First-principles data

We ran DFT-r2SCAN on LiFe2NbO6 [Pbcn, No. 60] and found that its density is 4.59 g/cm³, its energy above competing phases is 72 meV/atom and its cohesive energy is 5.61 eV/atom.